Calculated properties

At the DFT-r2SCAN level, Sc2MgZn3 in P-3m1 shows a formation energy per atom of -0.35 eV/atom.

At the DFT-r2SCAN level, tetragonal MgSb₂ in I4₁22, tetragonal shows a formation energy per atom of -0.26 eV/atom.

According to DFT-r2SCAN, orthorhombic TaCuAl in Amm2, orthorhombic has a formation energy per atom of -0.29 eV/atom.

At the DFT-r2SCAN level, schiavinatoite (NbBO₄) shows a formation energy per atom of -2.80 eV/atom.